Compound, Symmetry, Case, Method, Remark, Result
otherwise H-covered 4H-SiC(000-1) with bilayer steps, -, "reaction C3H8(g) → CH(CH3)2* + H* (dissociative adsorption) at two neighbouring atoms of a step's edge (bare Si and bare Si), 2.62 nm² cell", r2SCAN+rVV10, this method missed its lab check on barriers; a spin crossing wasn't calculated, reverse barrier 3.12 eV
AlH2Cl adsorbed on Ru(0001), -, -, rev-vdW-DF2, -, shortest bond from adsorbate Al to surface Ru 2.52 Å; shortest bond from adsorbate H to surface Ru 1.68 Å; Al-Cl bond length within the adsorbate 2.10 Å; longest Al-H bond length within the adsorbate 1.93 Å
surface reaction SiHI3(a) → SiHI2(a) + I(a) on the Si termination of hexagonal MoSi2(10-11), -, -, optB88-vdW//rev-vdW-DF2, the same calculation in rev-vdW-DF2 missed its lab check; the saddle is mainly another motion than the bond's breaking; further bonds break past the saddle, activation barrier from the adsorbed reactant 0.19 eV; energy of the transition state relative to the gas-phase reactant -0.64 eV
a-InGaZnO4 obtained at a quenching rate of 3 K ps⁻¹, -, "O atom (bonded to 3 Ga; 3.56 Å from the defect) at an O vacancy holding one H (charge -1; as H on metal; the missing O was bonded to 1 In, 1 Ga and 2 Zn; nearest metals Ga at 1.2 Å, Ga at 1.7 Å, Ga at 2.8 Å, Zn at 3.0 Å and In at 3.3 Å)", r2SCAN, "such values missed their lab check; a learned potential made the glass; it may ionize in a larger cell; metals trap two of the electrons, and in HSE06 such forms are almost never as stable as charge +1", quadrupole coupling C_Q of ¹⁷O 3.69 MHz; field-gradient asymmetry η 0.84
2H-phase MoS2 (P63/mmc) with 4.17% Nb-for-Mo substitution (dopant concentration 7.7×10²⁰ cm⁻³), -, "bulk layered crystal, periodic array of neutral dopants, at the undoped r2SCAN+rVV10 lattice, no spin-orbit coupling", HSE06 on r2SCAN+rVV10 geometries, not checked against measurements, Fermi level below the valence band edge 0.397 eV; Fermi level below the conduction band edge 1.779 eV
an isolated pair of neutral Mg and Zr atoms, -, "lowest electronic state found, relative to the separate atoms", scalar-relativistic PBE0, not checked against measurements, interaction energy (0.5 Å apart) 986.0 eV; interaction energy (0.6 Å apart) 549.9 eV; interaction energy (0.7 Å apart) 325.4 eV; interaction energy (0.8 Å apart) 207.2 eV; interaction energy (0.9 Å apart) 140.0 eV; interaction energy (1 Å apart) 97.37 eV
single Ti atom on freestanding pristine graphene, -, -, r2SCAN+rVV10, not checked against measurements; assumes that the spin changes freely, barrier to pass through the sheet from where it lands 6.72 eV
HfSi (hafnium silicide), "Pnma, No. 62", complex of one Hf atom on an Si site and one Si vacancy, PBEsol + transition-state theory with r2SCAN vibrations, the same calculation in r2SCAN missed its lab check on diffusion in compounds, log10 of the defect's own diffusion coefficient in cm²/s at 300 °C (along a) -31.7
"silylated SiO2 (α-cristobalite, (101) face) with 2.4 –OSi(CH₃)₃ and 2.4 residual OH per nm²", -, "C atom (in C2H4O2; bonded to 2 O and C, and to C of the surface) of reacted acetic acid (turned into C3H7O2 (with CH3 from the slab, on Si)), coverage 0.61 per nm²", HSE06 ΔSCF on r2SCAN+rVV10 geometries, not checked against measurements; one of several forms of this termination; other products may be lower, core-level C 1s binding-energy shift (relative to C bonded to 2 O and C in gaseous AcOH) -2.31 eV
reaction of adsorbed Ti(NH3)Cl to give adsorbed Ti(HCl)(NH2) on a slab of TiN(100) terminated by N/Ti, -, -, harmonic transition-state theory on r2SCAN+rVV10//rev-vdW-DF2, the same calculation in rev-vdW-DF2 missed its lab check on barriers, log10 of the forward rate constant in s⁻¹ (200 °C) -5.3; log10 of the forward rate constant in s⁻¹ (300 °C) -2.1; log10 of the forward rate constant in s⁻¹ (400 °C) 0.3; log10 of the backward rate constant in s⁻¹ (300 °C) 10.7
amorphous SiBCN with 8% H (modelled as Si28B24N54C8H10), -, "reaction Si-C + HBr → Si-Br + H-C of one molecule with one Si-C bond, at one 1.96 Å bond picked as typical, with the attacked Si bonded to 3 N and 1 C, and the leaving C to 1 B and 3 Si at angles of 80°, 108° and 134° to the bond", r2SCAN+rVV10, the glass is a bond-switching model; this glass's gap and easiest reactions may be those of defects; the molecule splits at another bond first, calculated gap of the cell at Γ (in the product) 2.29 eV
CH3CH2CH3(ads) → CH3CH2CH2(ads) + H(ads) on Ni-terminated δ-Ni2Si(100) (axes b < a < c), -, -, harmonic transition-state theory on optB88-vdW//rev-vdW-DF2, the same calculation in rev-vdW-DF2 missed its lab check on barriers, "log10 of the forward rate constant in s⁻¹ (200 °C) 4.1; log10 of the forward rate constant in s⁻¹ (300 °C) 5.6; log10 of the forward rate constant in s⁻¹ (400 °C) 6.7; log10 of the backward rate constant in s⁻¹ (300 °C, per site at unit coverages) 9.4; log10 of the reaction probability per collision from the gas (300 °C) -5.4"
OH-terminated amorphous HfO2 (6.7 OH nm⁻²), -, "surface Hf atom (bonded to 6 O, and to O of the adsorbate; 3.1 Å below the adsorbate-free surface's top heavy atom) beside the adsorbed product of the step O-HfCl3* + H2O → O-HfCl2(OH)* + HCl (earlier: HfCl4 binds at O-H and loses Cl as HCl), coverage 0.84 per nm²", PBEsol ΔSCF on r2SCAN+rVV10 geometries, "its lab check passed, but had no case like this; one small patch, and a learned potential made the glass; its calibration, in a metal, may not carry over; the product may have lower forms; less sure for a transition metal in a compound", "core-level Hf 4f7/2 binding energy (from the vacuum level of the adsorbate-free surface, calibrated to one measured line) 20.74 eV"
dissociative electron attachment to gas-phase SnF2Br yielding SnFBr⁻ + F, -, -, CCSD(T)//ωB97X-D3(BJ), not checked against measurements, thermochemical threshold energy at 0 K 1.39 eV
amorphous In-Ga-Zn oxide (In:Ga:Zn = 3:1:1), -, "O atom (bonded to 2 In, 1 Ga and 1 Zn; 2.45 Å from the defect) at interstitial H (charge +1; as a hydroxyl; nearest metals Ga at 2.6 Å, In at 2.6 Å, In at 2.6 Å, In at 3.0 Å and Zn at 3.2 Å)", r2SCAN, "not checked against measurements; a learned potential made the glass; without the cell's charged background, about 0.2 eV higher per unit of positive charge; with the core hole its sign may differ", initial-state O 1s binding-energy shift (relative to its element's mean in the defect-free film) 0.57 eV; initial-state O 1s binding-energy shift (relative to the same atom without the defect) 0.14 eV
amorphous In-Ga-Zn-O (In:Ga:Zn = 1:3:6), -, "Ga atom (bonded to 4 O; 2.29 Å from the defect) at interstitial H (charge -1; as a hydroxyl; nearest metals Ga at 2.3 Å, Zn at 2.4 Å, Zn at 2.7 Å, Zn at 2.8 Å and In at 3.0 Å)", HSE06 on r2SCAN geometries, "such values missed their lab check; a learned potential made the glass; metals trap two of the electrons, and in HSE06 such forms are almost never as stable as charge +1", quadrupole coupling C_Q of ⁷¹Ga -21.3 MHz
"e + BeI → Be+ + I- + e (ion-pair production, gas phase)", -, -, r2SCAN-D4//ωB97X-D3(BJ), not checked against measurements, thermochemical threshold energy at 0 K 8.51 eV
amorphous In-Ga-Zn-O (In:Ga:Zn = 4:1:1), -, "O atom (bonded to 3 In and 1 Ga; 2.88 Å from the defect) at interstitial H (charge -1; as H on metal; nearest metals In at 1.8 Å, In at 2.0 Å, In at 2.9 Å, In at 3.0 Å and Ga at 3.0 Å)", r2SCAN, "not checked against measurements; a learned potential made the glass; usually not the lowest form at this charge; without the cell's charged background, about 0.2 eV higher per unit of positive charge; with the core hole its sign may differ", initial-state O 1s binding-energy shift (relative to its element's mean in the defect-free film) 0.10 eV; initial-state O 1s binding-energy shift (relative to the same atom without the defect) 0.07 eV
the reaction Ni(iPr-dad)2* → Ni(CH3CH(CH3)NCHCHNC(CH3)CH3)(iPr-dad)* + H* on Ni/Si-terminated NiSi(111) precovered with 13.0 Si per nm², -, "1.54 nm² cell, iPr-dad: 1,4-diisopropyl-1,4-diazabutadiene", RPBE//rev-vdW-DF2, this method puts whole depositions too far uphill; the surface itself rearranges; the search may have missed a lower arrangement of the layer, reaction energy (each species adsorbed separately) -0.72 eV
the aqueous reaction HF + SiF3(CH(SiH3)2) → SiF4 + SiH3(CH2SiH3), -, "undissociated molecules at 1 mol/L in pure water, no explicit solvent", LC-ωPBE-D3(BJ)/SMD//B3LYP-D4, checked against only a few measurements; the continuum hydrates HF too weakly, Gibbs energy of reaction at 25 °C -84.6 kJ/mol
bcc Nb Σ13(510)[001] symmetric tilt GB, -, -, r2SCAN, not checked against measurements, work of separation 3.84 J/m²
W(110) (clean surface), -, "SiH2I2 adsorbed on a full inhibitor layer of butanethiol (bound by BuSH → C4H9* + S* + ½ H2; 2.7 per nm²), less one molecule per cell,, 1.48 nm² cell", rev-vdW-DF2//r2SCAN+rVV10, not checked against measurements, molecular adsorption energy (negative if bound) -2.90 eV
interstitial H in amorphous Ga-Zn oxide (Ga:Zn = 1:5), -, 150-atom sample no. 2, DD-PBE0, a learned potential made the glass; not checked against measurements, "transition level below conduction band (+1/-1, between each charge's most stable site, counting only the hydride at -1) 0.10 eV; transition level below conduction band (+1/-1, between each charge's most stable site) 0.10 eV"
zinc blende Al0.75Sc0.25N with Zn on 12.5% of the cation sites and compensating vacancies on 4.17% of the N sites, -, "stress-free, one quasi-random Al30Sc12Zn6N46 cell", r2SCAN+rVV10, -, effective coordination number of Al 3.9; mean bond length of Al 1.900 Å; effective coordination number of Sc 3.9; mean bond length of Sc 2.067 Å; effective coordination number of Zn 3.2; mean bond length of Zn 1.960 Å
the reaction N2H4* → 2 NH2* on Ir(111), -, -, harmonic transition-state theory on RPBE//rev-vdW-DF2, -, "log10 of the forward rate constant in s⁻¹ (200 °C) 11.4; log10 of the forward rate constant in s⁻¹ (300 °C) 11.6; log10 of the forward rate constant in s⁻¹ (400 °C) 11.8; log10 of the backward rate constant in s⁻¹ (300 °C, per site at unit coverages) 1.9; log10 of the reaction probability per collision from the gas (300 °C) -0.2"
MoCp adsorbed on Mo(321), -, -, rev-vdW-DF2, this method missed its lab check, "formation energy (against Mo(s), CH4(g) and H2(g)) 3.78 eV"
zinc-blende GeSi, -, "point defect Mg_Ge, ordered model, charge -2", PBEsol, -, distance from Mg to Si (the 4 nearest Si) 2.48 Å; stretching force constant between Mg and Si (the 4 nearest Si) 6.5 eV/Å²
clean Si(001)-2×1, -, "reaction H2O(g) → OH* + H* (dissociative adsorption) at neighbouring atoms of two dimers in one row (bare Si and bare Si), 2.36 nm² cell", transition-state theory on r2SCAN+rVV10, this method missed its lab check on barriers; the path was followed in a higher electronic state, "log10 of the rate of crossing the barrier in s⁻¹ (from the gas at 1 Torr, per free site, 1000 °C) 4.8; log10 of the rate constant of crossing the barrier in s⁻¹ (from the adsorbed state, 400 °C) 11.2; log10 of the rate constant of crossing the barrier in s⁻¹ (from the adsorbed state, 600 °C) 11.4; log10 of the rate constant of crossing the barrier in s⁻¹ (from the adsorbed state, 800 °C) 11.6; log10 of the rate constant of crossing the barrier in s⁻¹ (from the adsorbed state, 1000 °C) 11.8"
InP (indium phosphide), "F-43m, No. 216", "Ge_In at the (110) APB, after sliding sideways from the ideal structure, charge +1", PBEsol on r2SCAN geometries, not checked against measurements; the reference site may not be converged, "segregation energy (on the site nearest the fault plane, negative if bound) -0.344 eV"
protonolysis reaction WCl6(g) + CH3OH(g) → W(CH3O)Cl5(g) + HCl(g), -, -, PW6B95-D3(BJ)//ωB97X-D3(BJ), the same calculation in ωB97M-V missed its lab check on transition metals' reaction enthalpies, reaction enthalpy at 298 K -56.0 kJ/mol
bulk ZnF2, P42/mnm, etch reaction ZnF2(s) + 2 NH3(g) → ZnF2(NH3)2(g), HSE06-D3(BJ)//r2SCAN+rVV10, only r2SCAN+rVV10 has a lab check's verdict, overall reaction energy per atom removed 0.85 eV
adsorbed HCl on Si/Ti-terminated Ti5Si3(0001), -, -, optB88-vdW//rev-vdW-DF2, the same calculation in rev-vdW-DF2 missed its lab check on binding energies; the program warned about an electronic state, harmonic free energy of adsorption at 10 Pa (200 °C) 0.51 eV; harmonic free energy of adsorption at 10 Pa (300 °C) 0.71 eV; harmonic free energy of adsorption at 10 Pa (400 °C) 0.91 eV